| Compound | Space group | Theory | Remark | Result |
|---|---|---|---|---|
| In₃CuSr₂ | #8 | r²SCAN | - | volume 27.5 Å³ per atom |
| AuRhMg₄ | #123 | PBEsol | - | lowest optical phonon frequency at Γ (imaginary shown as negative) 53.31 cm-1 |
| CsGaBr3 | C2/m | DD-r2SCANH | - | calculated minimum direct band gap 5.674 eV |
| AlNiRh₂ | #123 | PBEsol | without LO-TO splitting | highest phonon wavenumber at q = 0 (without LO–TO splitting) 328 cm-1 |